{"formula": "Ni2SnSb", "sg": "P-6m2", "case": "(11-20) surface, 3.9 Å film", "xc": "LDA", "work function [eV]": 4.7}
{"formula": "orthorhombic TaNb5Mo6", "sg": "#71", "case": "(001)-oriented surface, t_film = 13.5 Å", "xc": "HSE06", "work function [eV]": 4.6}
{"formula": "tetragonal Y4SiSe3", "sg": "#139", "case": "(100)-oriented surface, t_film = 5.7 Å", "xc": "SG4", "work function [eV]": 3.0}
{"formula": "tetragonal Sc2HfCu", "sg": "#123", "case": "(110)-oriented surface, t_film = 6.7 Å", "xc": "LDA", "work function [eV]": 3.0}
{"formula": "orthorhombic ZrTaC2", "sg": "#59", "case": "(010)-oriented surface, t_film = 6.8 Å", "xc": "HSE06", "work function [eV]": 3.4}
{"formula": "tetragonal CaRuCuSi2", "sg": "#119", "case": "(100)-oriented surface, t_film = 11.9 Å", "xc": "r2SCAN+SOC", "work function [eV]": 4.0}
{"formula": "tetragonal RhPt3", "sg": "#139", "case": "(100)-oriented surface, t_film = 3.9 Å", "xc": "r2SCAN+SOC", "work function [eV]": 5.6}
{"formula": "CeCu2Si2", "sg": "I4/mmm", "case": "(100) surface, 4.0 Å film", "xc": "PBEsol", "work function [eV]": 3.9}
{"formula": "hexagonal ScZr3In3", "sg": "#176", "case": "(0001)-oriented surface, t_film = 9.8 Å", "xc": "r2SCAN+rVV10", "work function [eV]": 4.1}
{"formula": "rhombohedral Sc4Pd2NiZn", "sg": "#166", "case": "(11-20)-oriented surface, t_film = 4.6 Å", "xc": "r²SCAN", "work function [eV]": 3.4}
{"formula": "Nb4Au", "sg": "C2/m", "case": "(001) surface, 16.2 Å film", "xc": "LDA", "work function [eV]": 3.6}
{"formula": "trigonal In2Sn7", "sg": "#162", "case": "(10-11)-oriented surface, t_film = 8.5 Å", "xc": "vdW-DF-cx", "work function [eV]": 3.8}
{"formula": "orthorhombic ScPt2Si", "sg": "#63", "case": "(010)-oriented surface, t_film = 14.6 Å", "xc": "PBEsol", "work function [eV]": 3.7}
{"formula": "Zr6N2O", "sg": "Pnnm", "case": "(001) surface, 19.5 Å film", "xc": "r²SCAN", "work function [eV]": 3.0}
{"formula": "L21 HfPd2Al", "case": "(110)-oriented surface, t_film = 4.5 Å", "xc": "r²SCAN", "work function [eV]": 4.1}
{"formula": "Hf2CSe", "sg": "R3m", "case": "(11-20) surface, 10.1 Å film", "xc": "HSE06", "work function [eV]": 3.8}
{"formula": "tetragonal SrMnSb2", "sg": "#129", "case": "(101)-oriented surface, t_film = 4.1 Å", "xc": "HSE06", "remark": "not the ground state; doubtful", "work function [eV]": 3.7}
{"formula": "thorium monoselenide", "case": "thin (110)-oriented layer, thickness ≈ 10 Å, La substituted for the outermost Th", "xc": "PBEsol", "work function [eV]": 1.9}
{"formula": "trigonal Ru3CuAl2", "sg": "#164", "case": "(11-20)-oriented surface, t_film = 6.3 Å", "xc": "HISS", "work function [eV]": 4.7}
{"formula": "hexagonal Y3PtIn5", "sg": "#189", "case": "(10-10)-oriented surface, t_film = 19.2 Å", "xc": "r²SCAN", "work function [eV]": 3.7}
{"formula": "monoclinic Pd2NiTe6", "sg": "#12", "case": "(010)-oriented surface, t_film = 6.0 Å", "xc": "PBEsol", "work function [eV]": 4.7}
{"formula": "orthorhombic Au2SnBi", "sg": "#59", "case": "(100)-oriented surface, t_film = 4.4 Å", "xc": "HSE06", "remark": "doubtful", "work function [eV]": 4.2}
{"formula": "orthorhombic BaCu2Al", "sg": "#59", "case": "(010)-oriented surface, t_film = 10.4 Å", "xc": "r²SCAN", "work function [eV]": 3.3}
{"formula": "Ag4Cu3", "sg": "I4mm", "case": "(100) surface, 7.1 Å film", "xc": "r²SCAN", "work function [eV]": 4.2}